| Crystal | Symmetry | System | Method | Remark | Net moment [μB per atom] |
|---|---|---|---|---|---|
| rhombohedral CoMn<sub>3</sub>Si<sub>2</sub>V<sub>2</sub>(11-20) surface | R3m | 3.9 Å thick film | DFT-r2SCAN | doubtful | 0.5 |
| tetragonal Co<sub>4</sub>FeSb<sub>4</sub> | I4/m | - | DFT-r2SCAN | - | 0.7 |
| Nb<sub>2</sub>Ni<sub>6</sub>Ta<sub>5</sub> | - | film, in (10-11) orientation,, slab thickness of about 8 Å, indexed in the ordered cell, Nb atoms nearest the surface replaced with Ti | DFT-HSE06 | - | 0.3 |
| tetragonal FeZn<sub>2</sub> | I4<sub>1</sub>/amd | - | BEEF-vdW | - | 0.7 |